DFT results

According to r²SCAN, NiAu<sub>2</sub>Zn<sub>5</sub> (I4/mmm, #139) has an optical dielectric constant (real part, 633 nm) of -5.5 and an imaginary part of the dielectric constant at a wavelength of 633 nm of 14.